Computed values

| Compound | Space group | System | Theory | Remark | γ_surf [J m⁻²] |
|---|---|---|---|---|---|
| CrB2O6(211) | No. 121 | ISPIN = 1 | r2SCAN+rVV10 | may be polar | 0.41 |
| InGa2S4(010) | No. 1 | - | r2SCAN+rVV10 | - | 0.49 |
| Ba3Ge2Te6(01-15) | No. 167 | - | r2SCAN | - | 0.30 |
| D022 vanadium trialuminide(101) | - | - | r2SCAN+rVV10 | - | 2.21 |
| Zr4InAl3C5Bi2(0001) | No. 187 | - | r2SCAN | - | 0.18 |
| RbPt3In5Ga(0001) | No. 156 | alternative termination | r2SCAN+rVV10 | - | 0.50 |
| NaAlZr2N4 | Cmcm | (130) surface | r2SCAN+rVV10 | - | 1.41 |
| MnSc2O4(100) | No. 227 | - | r2SCAN+U | - | 1.33 |
| Au4HgSb12(110) | No. 204 | - | r2SCAN | - | 0.39 |
| Ac4Ti3O12(102) | No. 139 | - | r2SCAN | - | 1.18 |
| KHf2S4(12-2) | No. 11 | - | PBEsol | - | 0.43 |
| Pd4Sb | I4/m | (121) surface | r2SCAN | - | 1.15 |
| Hf9AlSi4(001) | No. 69 | alternative termination | r2SCAN | - | 1.91 |
| RbPd2Sb2(001) | No. 12 | - | r2SCAN+rVV10 | - | 0.39 |
| Hf2Zr4AgHg | Pmmm | (201) surface | r2SCAN+rVV10 | - | 2.16 |
| Cu3In(BO3)2(01-15) | No. 148 | - | r2SCAN | - | 0.68 |